First-principles data

optB88-vdW predicts that AgSnSb (silver tin antimonide) (space group F-43m) has a volume of 28 A^3/atom. optB88-vdW predicts that YRuIrSi2 (yttrium ruthenium iridium silicide) (space group I-4m2) has an average DOS within approximately ±0.2 eV of the Fermi level of 0.318 states/eV per atom. PET-MAD-S 1.6 (machine-learned potential) gives MoTi3C4 (space group I4/mmm) a ΔH_f of -0.8 eV atom⁻¹. HSE predicts that β1-Cu3Al (space group Fm-3m) (-1.5% uniaxial strain along [111]) has a volume of 12 A^3/atom. r²SCAN predicts that MgCoGe (magnesium cobalt germanide) (space group P4/nmm) (+1.5% biaxial strain in the (001) plane) has a perpendicular strain ε_⊥ along the (001) normal of -1.227 %. GW (G0W0 from HSE06) predicts that Sn2PtS4Se2 (space group C2/m) (+0.5% biaxial strain in the (100) plane) has a calculated direct band gap of 2.167 eV. GGA-PBEsol gives ZnSnTeO6 (space group P312) a low-frequency dielectric constant of 15. r²SCAN+SOC gives intermetallic RuCu3Al4 (space group Cmmm) a calculated electronic band gap of 0.0 eV.